FeCrRhO4 (Imma) by r2SCAN+U → average volume per atom 10.9 Å^3/atom
Li7Sr3Mg3O3F13 (P4/nmm) by r2SCAN → average volume per atom 10.9 Å^3/atom
Pb2MnTeO6 (R3) by r2SCAN+U → average volume per atom 13.4 Å^3/atom
CaAlN (P4/nmm) by r2SCAN → average volume per atom 16.0 Å^3/atom
Ba3VO5 (I4/mcm) by r2SCAN+U → average volume per atom 17.4 Å^3/atom
ScPTe (P4/nmm) by r2SCAN+D4 → average volume per atom 22.5 Å^3/atom
CsAu3Ga4 (P4/mmm) by r2SCAN+rVV10 → average volume per atom 23.6 Å^3/atom
Be2Nb2O7 (C2) by HSE06 → average volume per atom 10.7 Å^3/atom
Ag2InBSe4 (I-4) by r2SCAN → average volume per atom 23.5 Å^3/atom
Sc2V11Ni3 (P4/mmm) by r2SCAN → average volume per atom 13.8 Å^3/atom
Pb3BiTe2 (P-3m1) by r2SCAN+rVV10 → average volume per atom 33.8 Å^3/atom
Ag6PbSnGe6Si2P12 (Cm) by r2SCAN → average volume per atom 20.2 Å^3/atom
ScZr4B4C3 (P3m1) by r2SCAN → average volume per atom 11.7 Å^3/atom
TiO(SeO3) (P2_1/c) by r2SCAN+rVV10 → average volume per atom 13.2 Å^3/atom
LiTiCoSi (F-43m) by r2SCAN → average volume per atom 11.6 Å^3/atom
CuBS2 (I-42d) by r2SCAN+rVV10 → average volume per atom 13.9 Å^3/atom
TiTc2Sb (Fm-3m) by PBEsol → average volume per atom 15.4 Å^3/atom
LiTb3Ir2 (P-3m1) by r2SCAN → average volume per atom 20.7 Å^3/atom
LiTiWCo2As3 (P3m1) by r2SCAN → average volume per atom 16.2 Å^3/atom
Cu3Sn2Si3P6 (I-43m) by r2SCAN → average volume per atom 18.0 Å^3/atom
TlLaW2O8 (I-4) by r2SCAN+rVV10 → average volume per atom 15.2 Å^3/atom
Ga2Se5 (C2) by HSE06 → average volume per atom 29.9 Å^3/atom
Tl2GaTi(AsO4)3 (Cc) by r2SCAN → average volume per atom 14.8 Å^3/atom
LiAu2Sn2 (Pmmn) by r2SCAN → average volume per atom 21.2 Å^3/atom